According to hybrid DFT (HSE06), SrMgZn2HF7 [Amm2] (remark: doubtful: the cell and its end members may not have kept one structure) has an energy of mixing from SrMgZn2F8 and SrMgZn2H8 in the Cmmm structure of -1.667 meV/atom.